Calculated properties

formula  symmetry  system  functional  remark  result  observed
ordered Si0.5Ge0.5O2  Pnc2  -  HSE06  -  theoretical largest spacing between adjacent energy levels near the Fermi level 4.837 eV; theoretical occupied-unoccupied gap 4.837 eV  -
LiFeSSe  P3m1  -  LDA  -  volume 17.1 Å³/atom  -
Cs2TiPS  P2/m  -  PBE  -  a 3.601 Å; length of lattice vector b 11.80 Å; cell parameter along the c axis 3.700 Å  -
iridium oxide (IrO2)  P4_2/mnm  (100) face, 6.7 Å thick layer  MACE-MPA-0 (machine-learned potential)  -  surface formation energy 1.70 J m-2  -
TaWMoP3  Amm2  neutral V_P (next to 4 Ta and 2 W), pure-element reservoirs, 30-atom supercell  PET-OMat-S (machine-learned potential)  -  defect formation enthalpy ΔHf 3.53 eV  -
aluminum nitride (AlN)  F-43m  -  WC  doubtful: it includes the strain energy of another functional's geometry  ΔEf -1.49 eV/atom  AlN (P63mc): formation enthalpy -76.1 kcal/mol (298 K, dissociation pressure)
MoSeTe  P6_3mc  -  PET-OMAD-S+D3(BJ) (machine-learned potential)  -  elastic stiffness coefficient c44 29.31 GPa; Poisson's ratio (Voigt–Reuss–Hill average) 0.265  -
(110)-oriented Ru2IrNi2Al5 surface  P4mm  4.2 Å thick layer  PBEsol  -  surface formation energy 2.31 J m-2  -
baddeleyite-type hafnium oxide  -  neutral Hf_i, supercell of 24 atoms, under hafnium-rich conditions  PBE  doubtful  defect formation enthalpy ΔHf 5.71 eV  -
Ge2SiC  P-4m2  Sb_Ge, site fraction 1/16  LDA  doubtful: it includes the strain energy of another functional's geometry  substitution energy 1.48 eV  -
VSnO4  I4_1md  -  PW91  doubtful: it includes the strain energy of another functional's geometry  ΔEf -1.95 eV/atom  -
Lu3AlO6  Cm  -  PBE  doubtful: it includes the strain energy of another functional's geometry  ΔEf -3.18 eV/atom  -